Simulation summary

We ran HSE06-D3(BJ)//r2SCAN+rVV10 on the reaction O-GaEt2* + H2 → O-GaHEt* + C2H6 (co-reactant's ligand exchange; following O-H* + GaEt3 → O-GaEt2* + C2H6; the grafted Ga is bonded to one O and one OH of the surface) on hydroxylated α-cristobalite SiO2(101) (single silanols, 4.9 OH/nm²) (in-plane supercell area of 1.63 nm²) (remark: r2SCAN+rVV10 missed its lab check on barriers) and found that its activation energy from the adsorbed state is 1.80 eV, its ΔETS (vs. separated reactants) is 1.71 eV, its ΔE‡_rev (adsorbed products → TS) is 2.43 eV and its effective barrier with desorption included (largest climb from any state to a later one along the reaction path) is 1.80 eV.